Simulation summary

Q: What does ωB97X-D3(BJ) give for gaseous W(tBu)F5⁺ (doublet, in loosely held pieces, cation of: (tert-butyl)pentafluorotungsten)?
A: The distance between the closest pair of tungsten and carbon atoms is 3.982 Å and the distance between the closest pair of tungsten and fluorine atoms is 1.810 Å.

Task: estimate the ωB97X-D3(BJ) result for gaseous WCpH2⁻ (triplet, anion of: (cyclopentadienyl)dihydridotungsten).
Answer: shortest center-to-ligand W-C distance 2.240 Å, largest W–C separation between centre and ligand 2.365 Å, shortest center-to-ligand W-H distance 1.817 Å, largest W–H separation between centre and ligand 1.845 Å, min ∠(Cp–W–H) 129 degrees and θ_max(Cp–W–H) 132 degrees

Q: What does ωB97X-D3(BJ) give for gaseous W(C2H4)(CO)5 (name: pentacarbonyl(ethylene)tungsten)?
A: The shortest center-to-ligand W-C distance is 2.026 Å, the largest W–C separation between centre and ligand is 2.374 Å, the minimum bond angle θ(C–W–C) is 86 degrees, the maximum C–W–C valence angle is 176 degrees, the smallest C-W-C2H4 angle is 88 degrees and the largest C-W-C2H4 angle is 180 degrees.

Task: estimate the ωB97X-D3(BJ) result for gaseous W(CO)4(N2) (name: tetracarbonyl(dinitrogen)tungsten).
Answer: shortest center-to-ligand W-C distance 1.936 Å, largest W–C separation between centre and ligand 2.054 Å, distance from the tungsten centre to a ligand nitrogen atom 2.155 Å, minimum bond angle θ(C–W–C) 88 degrees, maximum C–W–C valence angle 174 degrees and minimum bond angle θ(C–W–N) 92 degrees

Task: estimate the ωB97X-D3(BJ) result for gaseous W(CO)5(PH3) (name: pentacarbonyl(phosphine)tungsten).
Answer: shortest center-to-ligand W-C distance 2.028 Å, largest W–C separation between centre and ligand 2.057 Å, d(W–P) 2.460 Å, minimum bond angle θ(C–W–C) 90 degrees, maximum C–W–C valence angle 179 degrees and minimum bond angle θ(C–W–P) 89 degrees

Task: estimate the PBE0-D3(BJ) result for gaseous W(CO)5(PEt3).
Answer: shortest centre–ligand W–C bond length 2.006 Å, upper end of the range of central W to ligand C distances 2.033 Å, central-atom-to-ligand W-P distance 2.506 Å, IAO net atomic charge on the central tungsten atom 0.13 e and Q_Bader of the central W 1.44 e

Q: What does ωB97X-D3(BJ) give for gaseous W(iPr)Cl5⁺ (doublet, rearranged, cation of: pentachloro(isopropyl)tungsten)?
A: The distance between the closest pair of tungsten and carbon atoms is 3.810 Å and the distance between the closest pair of tungsten and chlorine atoms is 2.198 Å.

Q: What does PBE0-D3(BJ) give for gaseous W(CO)5(PF3)?
A: The shortest centre–ligand W–C bond length is 2.033 Å, the upper end of the range of central W to ligand C distances is 2.043 Å, the central-atom-to-ligand W-P distance is 2.370 Å, the IAO net atomic charge on the central tungsten atom is 0.04 e and the Q_Bader of the central W is 1.41 e.

Task: estimate the ωB97X-D3(BJ) result for gaseous W(CO)4(PF3)⁺ (doublet, cation of: tetracarbonyl(trifluorophosphine)tungsten).
Answer: shortest center-to-ligand W-C distance 2.001 Å, largest W–C separation between centre and ligand 2.112 Å, d(W–P) 2.410 Å, minimum bond angle θ(C–W–C) 85 degrees, maximum C–W–C valence angle 178 degrees and minimum bond angle θ(C–W–P) 85 degrees

Task: estimate the ωB97X-D3(BJ) result for gaseous W(CO)4⁻ (doublet, anion of: tetracarbonyltungsten).
Answer: shortest center-to-ligand W-C distance 1.928 Å, largest W–C separation between centre and ligand 2.031 Å, minimum bond angle θ(C–W–C) 85 degrees and maximum C–W–C valence angle 174 degrees

Task: estimate the ωB97X-D3(BJ) result for gaseous WCp(CO)2(NO) (name: dicarbonyl(cyclopentadienyl)(nitrosyl)tungsten).
Answer: shortest center-to-ligand W-C distance 1.995 Å, largest W–C separation between centre and ligand 2.369 Å, d(W–N) 1.807 Å, C–W–C angle 89 degrees, C–W–Cg angle (Cg = Cp ring centroid) 122 degrees and angle subtended at W by C and N 91 degrees

Task: estimate the ωB97X-D3(BJ) result for gaseous WMe5⁻ (triplet, anion of: pentamethyltungsten).
Answer: shortest center-to-ligand W-C distance 2.137 Å, largest W–C separation between centre and ligand 2.264 Å, minimum bond angle θ(C–W–C) 90 degrees and maximum C–W–C valence angle 180 degrees